Simulation summary

Ba1 In2 O5 Sr1 [Cc], +1% [100] uniaxial strain
functional: PBEsol+D3
remark: doubtful
harmonic mean of the directional hole effective masses: 0.778 m_e

In1 N4 Sc2 Y1 [P2/m], (001) biaxial strain, ε_∥ = +3.6%, ε_⊥ = 0
functional: DFT (PBEsol)
harmonic mean of the directional hole effective masses: 0.372 m_e
E_strained − E_unstrained: 42.58 meV atom⁻¹
direction-averaged in-plane stress σ_ip (positive for tension): 14.46 GPa

InSc2AlO6 [R3], +1.5% biaxial strain in the (0001) plane
functional: LAK
harmonic mean of the directional hole effective masses: 1.436 m_e

GaCdInO4 [R3m], at 7.5 GPa
functional: DFT-LDA
harmonic mean of the directional hole effective masses: 1.185 m_e

Cd1 Te3 Zn2 [C2221], (100)-plane biaxial strain: +0.75%
functional: DFT (PBE)
harmonic mean of the directional hole effective masses: 0.173 m_e
E_strained − E_unstrained: 0.479 meV atom⁻¹
direction-averaged in-plane stress σ_ip (positive for tension): 0.380 GPa

ordered CdSn0.5Ge0.5O3 [R3]
functional: DFT-LDA
remark: doubtful
harmonic mean of the directional hole effective masses: 2.561 m_e

K4ZnAsP [R3m], -1.5% uniaxial strain along [11-20]
functional: DFT (PBE)
remark: doubtful
harmonic mean of the directional hole effective masses: 2.256 m_e

Hg1 Pb1 Te2 [R3m], (0001)-plane biaxial strain: +3.6%
functional: r²SCAN+D3(BJ)
harmonic mean of the directional hole effective masses: 0.499 m_e
E_strained − E_unstrained: 16.97 meV atom⁻¹
direction-averaged in-plane stress σ_ip (positive for tension): 1.926 GPa

ordered Ba0.5Sr0.5TiO3 [P4mm], (001) biaxial strain, ε_∥ = +3%, ε_⊥ = 0
functional: DFT (PBEsol)
remark: doubtful
harmonic mean of the directional hole effective masses: 1.232 m_e

Cu2InGaO4 [P-3m1], at 9 GPa
functional: DFT (PBEsol)
remark: doubtful
harmonic mean of the directional hole effective masses: 2.857 m_e

ordered W0.5Mo0.5S2 [Pmma], at the lattice parameters of WMoSe4
functional: optB88-vdW
harmonic mean of the directional hole effective masses: 0.806 m_e

wurtzite zinc(II) oxide [P63mc]
functional: DFT (PBEsol)
harmonic mean of the directional hole effective masses: 0.391 m_e
isotropic shear modulus μ (Hill approximation): 40.72 GPa
Hill Young's modulus E_H: 111.8 GPa
single-crystal elastic constant C11: 204.7 GPa
single-crystal elastic constant C12: 124.4 GPa
experimental value: hole mass = 0.6 m_e (wurtzite, 298 K), shear modulus = 44.3 GPa, Young's modulus = 126 GPa (wurtzite, Voigt average from measured single-crystal stiffnesses), C11 = 209.7 GPa (zincite, single crystal, 298 K), C12 = 120 GPa (zincite, single crystal, 298 K)